## ZrF4 (amorphous), reaction Zr* + 4 F* + 4 Sn(acac)2(g) → Zr vacancy + Zr(acac)4(g) + 4 SnF(acac)(g) at a top Zr atom (originally bonded to 6 F), simulation cell with a 1.39 nm² cross-section parallel to the surface
ωB97M-V//r2SCAN+rVV10 results
remark: r2SCAN+rVV10 missed its lab check on which materials etch; one site of one small amorphous model
ΔE_overall per atom removed: 2.12 eV

## alpha-Al2O3 [R-3c], Ni interstitial, charge +3, spin 1/2, about Ci symmetry, nucleus: Ni with 6 O at 1.85 to 1.98 Å and 2 Al at 2.27 to 2.28 Å, part of the defect and with the most spin
DD-PBE0 on HSE06 geometries results
∫(ρ↑ − ρ↓) dV over the atom's Voronoi cell: 0.840 electrons

## x = 1.75 composition of a-SiOₓ modeled by Si40O70, one HF molecule, single-cell bottleneck, center-to-nearest-atom distance 2.72 Å in the pristine glass, closest approach 2.05 Å between H and O
transition-state theory on r2SCAN+rVV10 results
remark: not checked against measurements; the glass is a bond-switching model; uncertain by an order of magnitude or more; a real film may be far more permeable
log₁₀[P/(mol m⁻¹ s⁻¹ Pa⁻¹)] (that cell, dilute gas, 200 °C): -11.4
log₁₀[P/(mol m⁻¹ s⁻¹ Pa⁻¹)] (that cell, dilute gas, 400 °C): -11.9
log₁₀[P/(mol m⁻¹ s⁻¹ Pa⁻¹)] (that cell, dilute gas, 900 °C): -12.4

## c-BN, substitutional P impurity at the B site, q = +1, 1 unpaired spin
PBEsol (partly with r2SCAN force constants) + T-matrix results
remark: not checked against measurements; the defect's scattering is probably a little low; a charged defect's resonance can depend on the cell's size; leaves out scattering by the defect's spin or reorientation
lowest phonon scattering resonance frequency (sharp or broad) from phase-shift analysis: 11 THz

## amorphous 1:4:1 indium-gallium-zinc oxide, O atom (neighbours Ga at 1.82 Å (which has 4 O), Ga at 1.87 Å (5 O), Zn at 1.94 Å (4 O)), non-defective cell, melt-quench realization 6, spectrum broadened by 1 eV, photon energies calibrated using the experimental ZnO peak
r2SCAN with half a core hole results
remark: not checked against measurements; a learned potential made the glass
maximum cross-section σ_max of the 1st of 3 O K-edge absorption peaks: 1.02 Mb
cross section at the 2nd of 3 maxima in the O K-edge NEXAFS: 1.04 Mb
maximum cross-section of the 3rd of 3 peaks in the O K-edge absorption spectrum: 0.73 Mb

## inward migration of atomic boron at the (110) surface of niobium, 1.6 B/nm², most stable site at depth ≤ 2.15 Å → most stable site at 2.15–4.3 Å depth
rev-vdW-DF2 results
remark: not checked against measurements
overall activation barrier Ea (not ZPE-corrected): 1.38 eV
barrier zero-point correction ΔZPE: -0.03 eV
pre-exponential factor at 300 °C: 8.3e+12 s⁻¹

## TiN(111) terminated by a full NH layer at the next N lattice sites, reaction N-H* + WF6 → N-WF5* + HF (first ligand exchange), cell cross-section 0.93 nm² parallel to the surface
RPBE//r2SCAN+rVV10 results
remark: r2SCAN+rVV10 missed its lab check on barriers; a higher saddle may lie on the way; a lower path may exist; a structure isn't fully relaxed
barrier for the back reaction of the adsorbed products: 0.43 eV

## V adatom on a free-standing 1H-WSe2 monolayer with a nearest-neighbour Se divacancy in the top layer, at its adsorption site for approach from above, sheet supercell of 79 atoms
HSE06+rVV10 on r2SCAN+rVV10 geometries results
HOMO energy referenced to vacuum at the atom-bearing face: -5.26 eV
lowest unoccupied level relative to vacuum on the atom side: -3.88 eV

## rutile SnO2, substitutional vanadium impurity at the Sn site, N↑ − N↓ equivalent to 1 μB at q = 0 and 2 μB at q = -1
r²SCAN results
remark: one charge would lose its carrier to a band
offset ΔQ of the potential energy curve minima for charge states 0 and -1: 0.97 amu^½ Å
peak atomic displacement for the 0/-1 charge-state pair: 0.07 Å

## amorphous 2:3:1 indium-gallium-zinc oxide, In atom (bonded to 5 O at 2.07 to 2.33 Å), defect-free, melt-quenched sample 4
r2SCAN with semicore states results
remark: such values missed their lab check, which had only other elements; a learned potential made the glass
¹¹⁵In NQCC (C_Q): 234 MHz

## pre-reaction complex of the gas-phase insertion Pt(CH3)2(CO)2 + SiCl2 → Pt(SiCl2CH3)(CH3)(CO)2, S = 0
PBE0-D3(BJ)//ωB97X-D3(BJ) results
remark: not checked against measurements
H − H(separated reactants) at 298 K: -57.0 kJ mol⁻¹

## R3m InGaZnO4 with W substituted for 6.25% of the Zn atoms (7.7×10²⁰ cm⁻³), crystal with Ga and Zn in separate layers, periodic neutral dopants, undoped r2SCAN lattice, site symmetry 3m
r²SCAN results
remark: not checked against measurements
average relative change in lattice parameter for an unconstrained cell: 0.363 %
strain along the c axis if the cell were allowed to relax: 0.473 %
linear strain transverse to c on releasing the cell constraint: 0.308 %
ratio of linear lattice strain to dopant concentration, ε/N: 4.73 Å^3
calculated Eg(strained) − Eg(unstrained) for the dopant-induced lattice strain alone: -0.045 eV